Calculated properties

[rev-vdW-DF2//r2SCAN+rVV10] Cl adsorbed on clean Au(111), coverage 4.6 nm⁻², reaction HCl(g) → Cl(surface) + 1/2 H2(g), 0.87 nm² supercell (remark: r2SCAN+rVV10 missed its lab check): mean reaction energy between zero coverage and this coverage = -0.16 eV
[ωB97M-V//ωB97X-D3(BJ)] gas-phase dissociation HfCl3(hmds)⁻ → HfCl3 + hmds⁻, hmds: bis(trimethylsilyl)amido (remark: not checked against measurements): ΔE_diss(0 K) = 3.37 eV
[optB88-vdW//rev-vdW-DF2] the reaction (CH3)3CNH2* → CH3C(CH2)(CH3)NH2* + H* on Mo(110) precovered with 2.3 (EtCp) per nm², 1.75 nm² cell (remark: the same calculation in rev-vdW-DF2 missed its lab check on clean surfaces' barriers): energy barrier for the surface reaction from the adsorbed initial state = 0.89 eV
[RPBE//r2SCAN+rVV10] bare InAs(110), reaction MeOH → OMe* + H* (dissociative adsorption), 1.57 nm² cell (remark: not checked against measurements): precursor-state adsorption energy before reaction (negative = bound) = -0.31 eV, reaction energy from separated reactants to product = 0.75 eV, energy of reaction from isolated reactants to product, at the best site identified = 0.38 eV
[G0W0@ωB97X-D3(BJ)//ωB97X-D3(BJ)] gaseous RhMeCl2, name: dichloro(methyl)rhodium (remark: not checked against measurements; a ground state's spin is unsure): binding energy of occupied level 19, counted from the highest, with levels of like energy grouped = 15.7 eV, binding energy of occupied level 20, counted from the highest, with levels of like energy grouped = 23.2 eV, binding energy of occupied level 21, counted from the highest, with levels of like energy grouped = 24.5 eV, binding energy of occupied level 22, counted from the highest, with levels of like energy grouped = 24.9 eV
[DFT-r2SCAN] amorphous phase of In-Ga-Zn-O with 3:2:1 cation stoichiometry, In atom (bonded to 5 O; 3.59 Å from the defect) at an O vacancy (charge 0; the missing O was bonded to 1 In, 1 Ga and 2 Zn; nearest metals In at 1.7 Å, Zn at 1.9 Å, Zn at 2.2 Å, Ga at 2.6 Å and In at 3.6 Å) (remark: not checked against measurements; a learned potential made the glass; includes a lasting rearrangement of the glass; with the core hole its sign may differ): initial-state indium 1s core-electron binding energy minus its mean value in the film without defects = -0.04 eV, initial-state In 1s core-level binding energy shift relative to the same atom in the defect-free structure = 0.07 eV
[rev-vdW-DF2//r2SCAN+rVV10] clean alpha-Al2O3 (0001), reaction BCl3 → BCl2* + Cl* (dissociative adsorption), 1.37 nm² supercell (remark: not checked against measurements): precursor-state adsorption energy before reaction (negative = bound) = -1.94 eV
[RPBE ΔSCF on r2SCAN+rVV10 geometries] bare Ti(0001), surface Ti atom (bonded to 11 Ti, and to Mo and Cl of the adsorbate; 0.3 Å below the adsorbate-free surface's top heavy atom) beside the adsorbed product of the step MoCl5 → MoCl4* + Cl*, coverage 0.84 per nm² (remark: its lab check passed, but had no case like this; the product may have lower forms): Ti 2p3/2 binding energy (referenced to the Fermi level, calibrated to one measured line) = 453.42 eV, EB(Ti 2p3/2) − EB(substrate Ti 2p3/2) = -0.31 eV
[r2SCAN-D4//ωB97X-D3(BJ)] gaseous Mo(CH3CH(CH3)O)I3 (remark: the singlet is spin-contaminated, so the true gap may be twice this): singlet–triplet gap (ES − ET) = 37.1 kJ/mol
[PBEsol on r2SCAN geometries] Nb on Ta's site in amorphous Ir45Ta55, mean over sites (remark: not checked against measurements; a learned potential made the glass; only 2 sites gave a value; sites were chosen for an easy hop of the host's atom): impurity–vacancy binding energy with a neighboring V_Ta (positive values mean attraction) = 0.06 eV, jump barrier into an adjacent tantalum vacancy = 0.38 eV
[TASK on r2SCAN geometries] GaN (P63mc) at a doping level of 2.7×10²¹ cm⁻³ (6.25% substitution of Ga by Pb), periodic dopants in charge state q = 0, undoped lattice parameters from r2SCAN, w/o SOC (remark: not checked against measurements; its carriers are neither clearly free nor bound): mean energy of the minority-spin Pb s level in the conduction band (above the valence band edge) = 3.23 eV, bottom of the minority-spin Pb s level in the conduction band (above the valence band edge) = 2.99 eV, top of the minority-spin Pb s level in the conduction band (above the valence band edge) = 3.48 eV, filling of the minority-spin Pb s level in the conduction band = 0.0 %, share on Pb of the minority-spin Pb s level in the conduction band = 33 %
[r2SCAN+rVV10] α-cristobalite SiO2(101) with 4.9 single silanols per nm², gain peak (mostly the O-H stretch of OH bonded to Hf and Si) in the infrared difference spectrum (after less before, reacting groups only, field normal to the surface, 20 cm-1 line width) of the step O-Hf(OMe)3* → O-HfH(OMe)2* + H2C=O (earlier: Hf(OMe)4 monomer binds at O-H and loses OMe as MeOH), 1.6 nm² cell (remark: such values missed their lab check in r2SCAN+rVV10; the product may have lower forms): harmonic frequency = 3701 cm⁻¹
[DFT-r2SCAN] anatase TiO2 (I41/amd), Co on Ti's site, net spin 2 μB at charge +1 and 1 μB at charge 0 (remark: the same atoms are lower as another defect; such energies were too low in their lab check): vertical emission energy for radiative electron capture at charge state +1 = 1.23 eV
[DFT-r2SCAN] interstitially incorporated Zr in amorphous Ru50Zr50, largest interstitial voids as initial sites, relaxed, arithmetic mean over sites (remark: a learned potential made the glass): atoms-in-molecules (AIM) charge on Zr at the saddle of the easiest diffusion jump = 1.03 e, atomic volume of Zr from Bader analysis, saddle point of the easiest hop = 16.2 Å³, m_Zr at the transition state (TS) of the lowest-barrier hop = 0 Bohr magnetons, minimum Zr–neighbour separation at the saddle point of the most facile hop = 2.48 Å
[DFT-HSE06] ordered Hf0.5Zr0.5O2 (No. 7), C_O–W_Hf center, polar orthorhombic phase, Hf and Zr in alternate (001) planes, charge -1, spin 1/2, on the O site with 1 Hf and 2 Zr at a mean 2.11 Å, about C1 symmetry, nucleus: Hf with 7 O at 2.03 to 2.28 Å, 3.75 Å from the atom with the most spin (remark: hardly checked against measurements for such a metal; the isotropic part lacks core polarization): ¹⁷⁷Hf HFC principal value Aii (lowest in magnitude) = 2.17 MHz, intermediate-magnitude principal value of the ¹⁷⁷Hf hyperfine tensor = 2.21 MHz, ¹⁷⁷Hf principal hyperfine coupling constant (largest in magnitude) = 3.25 MHz
[rev-vdW-DF2//r2SCAN+rVV10] ZnO(0001) (wurtzite, hydroxylated, 5.6 bridging OH per nm²), reaction O-ZnCl* + H2O → O-Zn(OH)* + HCl (co-reactant's ligand exchange; following O-H* + ZnCl2 → O-ZnCl* + HCl; the grafted Zn is bonded to one O and one OH of the surface), cell area 1.08 nm² (remark: r2SCAN+rVV10 missed its lab check on barriers; a higher saddle may lie on the way; a lower path may exist; other bonds change too; the barrier may be largely the molecule's release from another site; the polar slab has an unscreened field; the products lie above the transition state; the reference surface relaxed to a lower form; the saddle covers only part of the step; the surface rearranged as it relaxed): ΔE‡ relative to the adsorbed reactants = 1.05 eV, ETS relative to the separated reactants = -0.31 eV, maximum rise in energy from any state to a later one on the full reaction and desorption profile = 2.28 eV
[LAK on r2SCAN geometries] InN (P63mc) with O on 2.78% of the N sites (8.9×10²⁰ cm⁻³), periodic array of neutral dopants, at the undoped r2SCAN lattice, no spin-orbit coupling (remark: the same calculation in HSE06 missed its lab check): calculated ΔEg on doping (host-like band edges) = -0.071 eV
[DFT-HSE06] zinc-blende AlAs (F-43m), O on As's site next to Si on Al's site, in its lowest form at each charge (remark: it may have changed its form; not checked against measurements): E_f(ε) − E_f(0) for charge state q = 0, biaxial strain ε = -2% in the (001) plane, most favorable orientation = -423 meV
[rev-vdW-DF2 with HSE06 band edges] BiSbTe3 (No. 10), Y_Sb, ordered structure, atoms exchanged with the bulk elements (remark: an unsure finite-size correction; not checked against measurements): formation energy for EF in the middle of the band gap = -3.07 eV, stable charge state q at midgap EF = 0.00 e
[PBEsol on HSE06 geometries] c-In2O3, Al_In–N_O center, q = 0, S = 1/2, 6-fold coordinated In site with a mean O–In distance of 2.18 Å, approximate C1 symmetry: total spin-up minus spin-down population of the Al atoms = -0.01 electrons, total spin-up minus spin-down population of the In atoms = 0.01 electrons, total spin-up minus spin-down population of the N atoms = 0.72 electrons, total spin-up minus spin-down population of the O atoms = 0.27 electrons
[r2SCAN on r2SCAN+rVV10 geometries] 2×1-reconstructed Si(100) slab with both atoms of every dimer singly H-terminated, O atom (in C6H14O3V; bonded to V) of the adsorbed product of the step Si-H* + VO(OiPr)3 → Si-VO(OiPr)2* + iPrOH, 0.85 nm⁻² coverage (remark: the product may have lower forms): ground-state QTAIM charge of O = -0.81 e
[DD-RSH-CAM] cubic Y2O3, Co_i (remark: a lower state may be missing; less sure for a partly filled d or f shell; a charge may not be stable; the host's gap may be too wide; this method missed its lab check): charge-state transition level (1+/0) referenced to the VBM = 6.57 eV, charge-state transition level (1+/0) under the CBM = 0.51 eV, charge-state transition level (0/1−) referenced to the VBM = 6.64 eV, charge-state transition level (0/1−) under the CBM = 0.44 eV
[r2SCAN ΔSCF] amorphous ternary oxide containing indium and zinc in a mole ratio of 2 to 1, O atom (neighbours In at 2.04 Å (which has 6 O), In at 2.05 Å (5 O), In at 2.11 Å (5 O)), sample 8, generated by quenching, no defect introduced (remark: not checked against measurements; a learned potential made the glass): O 1s XPS binding energy shift vs. the mean over O atoms in the defect-free film = -0.35 eV
[DFT-r2SCAN] polar Pca2₁ HfO2 with cation-site Sc and anion-site H fractions of 6.25% and 3.12% respectively, zero external stress, one special quasi-random Hf30Sc2O62H2 cell, domain-wall-free switching with interchange of the spacer and polar layers (remark: the same calculation in r2SCAN+rVV10 missed its lab check; another path to the same state is lower; real films switch at far lower fields): ideal coercive field from the steepest point of the switching energy profile, forward = 18.0 MV/cm, homogeneous-switching coercive field from the path's steepest slope, backward = 16.9 MV/cm